Calculated properties

According to r²SCAN, Hg4Ba3Ge2 (C2/m) has an avg. NN distance at the Hg site (3 neighbors) of 2.853 Å.